When polar orthorhombic (Pca21) HfO2 with Sc on 12.5% of the cation sites and F on 6.25% of the anion sites (stress-free, one quasi-random Hf28Sc4O60F4 cell, single domain, axis 1 the long one and 3 along the polarization as counted from fluorite) is calculated with DFT-PBEsol (remark: not checked against measurements), the piezoelectric strain coefficient d33 is -1.5 pm/V, the piezoelectric strain coefficient d31 is -2.7 pm/V, the piezoelectric strain coefficient d32 is -2.0 pm/V, the piezoelectric strain coefficient d15 is -3.1 pm/V, the piezoelectric strain coefficient d24 is 6.4 pm/V and the piezoelectric strain coefficient d33,f of a laterally clamped film, along c is -2.98 pm/V.
We ran DFT-HSE06 on Hf0.5Zr0.5O2 (polar orthorhombic, Pca2_1) co-doped with Al on 12.5% and Si on 6.25% of cation sites, with charge-compensating vacancies on 3.12% of the O sublattice (stress-free, one quasi-random Hf13Zr13Al4Si2O62 cell, single domain, axis 1 the long one and 3 along the polarization as counted from fluorite) (remark: not checked against measurements; the polar phase is strongly distorted; uncertain, as one strain is very soft; functionals disagree widely) and found that its piezoelectric strain coefficient d33 is -1.8 pm/V.
We ran DFT-HSE06 on Be-Zr co-doped wurtzite AlN with 4.17% Be and 4.17% Zr on the cation sites (stress-free, one quasi-random Al44Be2Zr2N48 cell, single domain) (remark: the same calculation in r2SCAN+rVV10 missed its lab check) and found that its piezoelectric strain coefficient d33 is 6.6 pm/V, its piezoelectric strain coefficient d31 is -2.6 pm/V, its piezoelectric strain coefficient d15 is -2.6 pm/V and its piezoelectric strain coefficient d33,f of a laterally clamped film, along c is 4.85 pm/V.
When Ca-Si co-doped wurtzite GaN with 12.5% Ca and 12.5% Si on the cation sites (stress-free, one quasi-random Ga36Ca6Si6N48 cell, single domain) is calculated with r²SCAN+rVV10 (remark: this method missed its lab check), the piezoelectric strain coefficient d33 is 3.9 pm/V, the piezoelectric strain coefficient d31 is -1.8 pm/V, the piezoelectric strain coefficient d15 is -4.2 pm/V and the piezoelectric strain coefficient d33,f of a laterally clamped film, along c is 2.70 pm/V.
When polar orthorhombic (Pca21) ZrO2 with Ga on 6.25% of the cation sites and F on 3.12% of the anion sites (stress-free, one quasi-random Zr30Ga2O62F2 cell, single domain, axis 1 the long one and 3 along the polarization as counted from fluorite) is calculated with r²SCAN+rVV10 (remark: not checked against measurements), the piezoelectric strain coefficient d33 is -2.3 pm/V, the piezoelectric strain coefficient d31 is -4.6 pm/V, the piezoelectric strain coefficient d32 is -3.0 pm/V, the piezoelectric strain coefficient d15 is -5.9 pm/V, the piezoelectric strain coefficient d24 is 10.5 pm/V and the piezoelectric strain coefficient d33,f of a laterally clamped film, along c is -4.45 pm/V.
When wz-GaN with a cation-site Sc concentration of 45.8% (stress-free, one quasi-random Ga26Sc22N48 cell, single domain) is calculated with DFT-PBEsol (remark: the same calculation in r2SCAN+rVV10 missed its lab check), the piezoelectric strain coefficient d33 is 27.5 pm/V, the piezoelectric strain coefficient d31 is -10.0 pm/V, the piezoelectric strain coefficient d15 is -3.1 pm/V and the piezoelectric strain coefficient d33,f of a laterally clamped film, along c is 12.88 pm/V.
When vacancy-compensated Yb-doped Pca2₁ ZrO2, Yb on 12.5% of cation sites and vacancies on 3.12% of O sites (stress-free, one quasi-random Zr28Yb4O62 cell, single domain, axis 1 the long one and 3 along the polarization as counted from fluorite) is calculated with r²SCAN+rVV10 (remark: not checked against measurements; uncertain, as one strain is very soft; functionals disagree widely), the piezoelectric strain coefficient d33 is -0.9 pm/V.
When wurtzite ZnO with Ca on 16.7% of the cation sites (stress-free, one quasi-random Zn40Ca8O48 cell, single domain) is calculated with DFT-PBEsol (remark: the same calculation in r2SCAN+rVV10 missed its lab check), the piezoelectric strain coefficient d33 is 22.5 pm/V, the piezoelectric strain coefficient d31 is -10.1 pm/V, the piezoelectric strain coefficient d15 is -13.2 pm/V and the piezoelectric strain coefficient d33,f of a laterally clamped film, along c is 9.43 pm/V.
We ran r²SCAN+rVV10 on vacancy-compensated Sc-doped Pca2₁ Hf0.75Zr0.25O2, Sc on 6.25% of cation sites and vacancies on 1.56% of O sites (stress-free, one quasi-random Hf23Zr7Sc2O63 cell, single domain, axis 1 the long one and 3 along the polarization as counted from fluorite) (remark: not checked against measurements) and found that its piezoelectric strain coefficient d33 is -1.9 pm/V, its piezoelectric strain coefficient d31 is -2.0 pm/V, its piezoelectric strain coefficient d32 is -2.1 pm/V, its piezoelectric strain coefficient d15 is -2.2 pm/V, its piezoelectric strain coefficient d24 is 7.2 pm/V and its piezoelectric strain coefficient d33,f of a laterally clamped film, along c is -3.21 pm/V.
When wz-GaN with a cation-site Y concentration of 8.33% (stress-free, one quasi-random Ga44Y4N48 cell, single domain) is calculated with DFT-HSE06 (remark: the same calculation in r2SCAN+rVV10 missed its lab check), the piezoelectric strain coefficient d33 is 4.7 pm/V, the piezoelectric strain coefficient d31 is -2.2 pm/V, the piezoelectric strain coefficient d15 is -3.4 pm/V and the piezoelectric strain coefficient d33,f of a laterally clamped film, along c is 3.33 pm/V.
We ran DFT (LDA) on polar orthorhombic (Pca21) HfO2 with La on 3.12% of the cation sites and F on 1.56% of the anion sites (stress-free, one quasi-random Hf31LaO63F cell, single domain, axis 1 the long one and 3 along the polarization as counted from fluorite) (remark: not checked against measurements) and found that its piezoelectric strain coefficient d33 is -2.8 pm/V, its piezoelectric strain coefficient d31 is -1.5 pm/V, its piezoelectric strain coefficient d32 is -1.6 pm/V, its piezoelectric strain coefficient d15 is -1.4 pm/V, its piezoelectric strain coefficient d24 is 7.5 pm/V and its piezoelectric strain coefficient d33,f of a laterally clamped film, along c is -3.92 pm/V.
We ran DFT-PBEsol on wz-GaN with a cation-site Sc concentration of 16.7% (stress-free, one quasi-random Ga40Sc8N48 cell, single domain) (remark: the same calculation in r2SCAN+rVV10 missed its lab check) and found that its piezoelectric strain coefficient d33 is 5.9 pm/V, its piezoelectric strain coefficient d31 is -2.6 pm/V, its piezoelectric strain coefficient d15 is -3.5 pm/V and its piezoelectric strain coefficient d33,f of a laterally clamped film, along c is 3.95 pm/V.
When wz-ZnO with a cation-site Cd concentration of 16.7% (stress-free, one quasi-random Zn40Cd8O48 cell, single domain) is calculated with DFT-r2SCAN (remark: the same calculation in r2SCAN+rVV10 missed its lab check), the piezoelectric strain coefficient d33 is 15.0 pm/V, the piezoelectric strain coefficient d31 is -7.3 pm/V, the piezoelectric strain coefficient d15 is -15.2 pm/V and the piezoelectric strain coefficient d33,f of a laterally clamped film, along c is 6.85 pm/V.
When Ca-Sn co-doped wurtzite GaN with 8.33% Ca and 8.33% Sn on the cation sites (stress-free, one quasi-random Ga40Ca4Sn4N48 cell, single domain) is calculated with DFT-r2SCAN (remark: the same calculation in r2SCAN+rVV10 missed its lab check), the piezoelectric strain coefficient d33 is 4.4 pm/V, the piezoelectric strain coefficient d31 is -2.0 pm/V, the piezoelectric strain coefficient d15 is -4.1 pm/V and the piezoelectric strain coefficient d33,f of a laterally clamped film, along c is 3.06 pm/V.
When Ca-Sn co-doped wurtzite AlN with 12.5% Ca and 12.5% Sn on the cation sites (stress-free, one quasi-random Al36Ca6Sn6N48 cell, single domain) is calculated with DFT (LDA) (remark: the same calculation in r2SCAN+rVV10 missed its lab check), the piezoelectric strain coefficient d33 is 9.0 pm/V, the piezoelectric strain coefficient d31 is -3.8 pm/V, the piezoelectric strain coefficient d15 is -4.6 pm/V and the piezoelectric strain coefficient d33,f of a laterally clamped film, along c is 5.91 pm/V.
When wurtzite AlN with B on 16.7% of the cation sites, with the dopants confined to every second basal plane (stress-free, Al40B8N48 cell, single domain) is calculated with DFT-PBEsol (remark: the same calculation in r2SCAN+rVV10 missed its lab check), the piezoelectric strain coefficient d33 is 5.6 pm/V, the piezoelectric strain coefficient d31 is -2.2 pm/V, the piezoelectric strain coefficient d15 is -2.4 pm/V and the piezoelectric strain coefficient d33,f of a laterally clamped film, along c is 4.29 pm/V.